Calculated properties

Crystal & Theory & Result \\
\hline
O2 on Pt(111), with oxygen at 3/8 ML, away from the pair & r²SCAN (VASP) & O2 dissociation barrier 0.54 eV; O2 dissociative adsorption energy -0.656 eV; work function before O2 arrives 6.00 eV \\
Σ7 twist (0001) grain boundary in Ru with S in hole 2 and its roomy atom taken out & PET-MAD (a learned potential) & segregation energy per defect -1.73 eV; boundary energy 0.657 J/m²; excess volume 0.396 Å \\
B in a void of the film (site 1, with no as neighbours) at a contact of amorphous Ti0.50Si0.50 on Si, sample 8 & r²SCAN (VASP, relaxed) & segregation energy from the bulk -0.736 eV; shift of the electron barrier 0.173 eV; volume added by the dopant -0.298 Å³ \\
oxygen on a monolayer of Pd on Ag(111) at +2% strain & PET-MAD (a learned potential) & O adsorption energy at 1/4 ML -2.57 eV; O adsorption energy from 1/4 to 1/2 ML -1.86 eV; O adsorption energy from 1/2 to 1 ML -0.565 eV; upright O vibration at 1/4 ML 344 cm⁻¹ \\